{"compound": "monoclinic hafnium oxide", "system": "Cu_i–Ca_Hf pair, charge +2, spin 1/2, about C1 symmetry, nucleus: Hf with 7 O at 2.07 to 2.18 Å, 2.07 Å from the atom with the most spin", "method": "DD-PBE0 on HSE06 geometries", "remark": "the isotropic part lacks core polarization", "¹⁷⁷Hf isotropic hyperfine parameter a_iso [MHz]": -21.2, "dipolar ¹⁷⁷Hf hyperfine coupling constant T (A∥ = a_iso + 2T) [MHz]": 0.84}